crystal & case & functional & remark & interatomic distance between bonded F and Al atoms [Å] & d(F–Al_ads) [Å] \\
\hline
amorphous Al2O3 with 7.2 F per nm² & surface F atom (bonded to Al, and to Al of the adsorbate; 0.6 Å below the adsorbate-free surface's top heavy atom; one of 2 alike) beside reacted AlMe3 (split into C2H6Al (on F) and CH3 (on Al)), coverage 0.90 per nm² & r2SCAN+rVV10 & one small patch, and a learned potential made the glass; the surface is metastable, as it has a lower form; other products may be lower & 1.80 & 1.82 \\